DFT-r2SCAN predicts that SrMg30ZnO32 in P4/mmm has a VB1–VB2 splitting of 0.59 eV.